Simulation summary

| formula | symmetry | case | method | remark | result |
|---|---|---|---|---|---|
| gas-phase reaction Rh(CH2CHCH2)3 → Rh(CH2CHCH2) + CH2CHCH2CH2CHCH2 | - | - | ωB97M-V//PBE0-D3(BJ) | not checked against measurements; unsure, as CCSD(T) disagrees | 298 K enthalpy of reaction 200.9 kJ/mol |
| GaN(0001) with a mixed termination of 75% Ga–OH and 25% Ga–H$_{2}$O, after Br replaces 1.0 × 10¹⁴ OH per cm² | - | simulation cell with a 1.05 nm² cross-section parallel to the surface | r²SCAN+rVV10 | the polar slab has an unscreened field; the starting surface has a lower form | vacuum level offset between the modified and unmodified surfaces (modified minus unmodified), referenced to the bulk-like region of the slab 0.12 eV |
| O-deficient site (V_O) with added N close to the a-Al$_{2}$O$_{3}$/a-InGaZnO$_{4}$ interface | - | distance from interface 2 into the amorphous InGaZnO$_{4}$: 1.6 Å | HSE06 | one site in one model; includes a wider rearrangement of the stack; not checked against measurements | E$_{bind}$ of N (isolated-atom reference, positive = stable against loss of the atom), same charge +1 with and without the atom 2.95 eV |
| amorphous SiO2 with 4.1 OH per nm² | - | reaction O-[C5H15N2Si]* + HfCl4 → O-HfCl3* + [C5H15N2Si]Cl at a full inhibitor layer of tris(dimethylamino)(methyl)silane (bound by SiMe(NMe2)3 + H* → SiC5H15N2* + C2H7N; 1.4 per nm²), 1.45 nm² cell, gas at 10 Pa | transition-state theory on HSE06-D3(BJ)//r²SCAN+rVV10 | not checked against measurements; an unconfirmed saddle; one patch of a glass that a learned potential made; other bonds change too; the slab has a lower form; with estimated vibrations | log10 of the net turnover frequency in s⁻¹ at 150 °C, neglecting competing reactions -9.2; log10 of the net turnover frequency in s⁻¹ at 250 °C, neglecting competing reactions -7.5; log10 of the net turnover frequency in s⁻¹ at 350 °C, neglecting competing reactions -6.3 |
| reaction Al(CH3CH(CH2)CH3)(EtCp)* → Al(EtCp)* + CH3CH(CH2)CH3* on Al/Ir-terminated IrAl(110) | - | - | harmonic transition-state theory on RPBE//rev-vdW-DF2 | a much lower path may exist | log₁₀ of the forward rate constant k$_{f}$ (s⁻¹) at 200 °C -0.9; log₁₀ of the forward rate constant k$_{f}$ (s⁻¹) at 300 °C 1.7; log₁₀ of the forward rate constant k$_{f}$ (s⁻¹) at 400 °C 3.6; log10(k$_{rev}$/s⁻¹) at 300 °C, per site at unit coverages -2.9 |
| gaseous InMe(iBu) | - | name: isobutyl(methyl)indium | ωB97M-V//ωB97X-D3(BJ) | not checked against measurements | vertical IP 6.53 eV; adiabatic ionisation energy 5.55 eV; vertical electron affinity 0.74 eV; adiabatic electron affinity 1.30 eV; vertical detachment energy (VDE) of the anion 1.56 eV |
| NH$_{2}$O⁻-induced splitting of SiH$_{2}$(GeH$_{3}$)-GeH$_{3}$ (SiGe model cluster) at its Si–Ge bond under aqueous conditions | - | 3 extra explicit H2O, [etchant] = 1 M, associative pathway | LC-ωPBE-D3(BJ)/SMD//B3LYP-D4 | this method missed its lab check; ωB97M-V's barriers for Ge and SiGe are far above those from measured etch rates | Gibbs free energy of activation ΔG‡ at 25 °C for the greatest climb from the reactants or any previously reached minimum 76.4 kJ/mol; lg(k/s⁻¹) per bond from Eyring theory at 25 °C and c(etchant) = 1 mol/L -0.6 |
| O$_{2}$CH⁻ formation from BCl$_{2}$(O$_{2}$CH) by gas-phase DEA with loss of neutral BCl$_{2}$ | - | - | CCSD(T)//ωB97X-D3(BJ) | not checked against measurements | E$_{th}$ (thermochemical, 0 K) 2.13 eV |
| dimerized Ge(100) slab (2×1 reconstruction, one terminal H per dimer atom) | - | band of the bend of GeH bonded to three Ge (6 modes per cell) at the reacting site before the step Ge-H* + MoO2Cl2 → Ge-MoO2Cl* + HCl, cell covering 1.3 square nanometres | r²SCAN+rVV10 | not checked against measurements; this method's intensities are noisy on Si and Ge, and weak ones by twofold or more | out-of-plane IR intensity per cell 1.6 km/mol |
| penetration of atomic carbon into the aluminum-terminated (100) surface of RuAl | - | 1.4 × 10¹⁴ C atoms/cm², migration from the most favorable site no deeper than 2.15 Å to the most favorable one 2.15–4.3 Å deep | r²SCAN+rVV10 + harmonic transition-state theory on rescaled rev-vdW-DF2 geometries and vibrations | not checked against measurements | log₁₀ k (T = 200 °C, k in s⁻¹) -2.9; log₁₀ k (T = 300 °C, k in s⁻¹) -0.1; log₁₀ k (T = 400 °C, k in s⁻¹) 1.9 |
| the gas-phase dissociation Sc(MeCp)⁻ → Sc + MeCp⁻ | - | - | ωB97M-V//ωB97X-D3(BJ) | not checked against measurements | energy of dissociation at 0 K 2.37 eV |
| unimolecular decomposition TaF$_{5}$(NH$_{3}$)⁻ → F⁻ + TaF$_{4}$(NH$_{3}$) in vacuum | - | - | ωB97M-V//ωB97X-D3(BJ) | not checked against measurements | energy of dissociation at 0 K 3.39 eV |
| C$_{7}$Re$_{2}$Sc$_{5}$ | Cmmm, No. 65 | crystal structure from r2SCAN, cell edges c, a, b in order of increasing length | LAK | - | Sharvin conductance per unit area through the (111) plane 0.297 ×10¹⁵ S/m² |
| clean copper (111) surface | - | reaction HfCp(NMe2)3 → C11H22HfN3* + H* (by C-H scission; HfCp(NMe2)3 = (cyclopentadienyl)tris(dimethylamido)hafnium) at a full inhibitor layer of methanesulfonic acid (bound by MeSO3H → CH3SO3* + ½ H2; 5.4 per nm²), less one molecule per cell,, cell footprint 1.48 nm² | optB88-vdW//r²SCAN+rVV10 | not checked against measurements; an unconfirmed saddle; the inhibitors move aside, over an unknown barrier; the reference layer relaxed to a lower form | transition-state level, with the zero of energy at the separated reactants -0.34 eV; activation energy E$_{a}$ referenced to the adsorbed state 0.72 eV; transition-state destabilization by the inhibitor (positive if raised), inhibited minus uninhibited surface at their respective best sites 0.19 eV |
| gaseous MoMeCl3⁺ | - | cation of: trichloro(methyl)molybdenum | ωB97M-V//ωB97X-D3(BJ) | - | spin degeneracy of the electronic ground state 2 |
| amorphous oxide with a metal composition of In:Ga:Zn = 2:2:1 | - | O atom (bonded to 1 In, 1 Ga and 1 Zn; 3.31 Å from the defect) at interstitial H (charge -1; as a hydroxyl; nearest metals Ga at 2.4 Å, Zn at 2.4 Å, Ga at 2.6 Å, In at 2.8 Å and Zn at 2.9 Å) | r2SCAN | not checked against measurements; a learned potential made the glass; it may ionize in a larger cell; metals trap two of the electrons, and in HSE06 such forms are almost never as stable as charge +1; without the cell's charged background, about 0.2 eV higher per unit of positive charge; with the core hole its sign may differ | initial-state O 1s binding energy relative to the average for oxygen in the defect-free film 0.16 eV; initial-state ΔBE(O 1s) vs. the same atom without the defect 0.18 eV |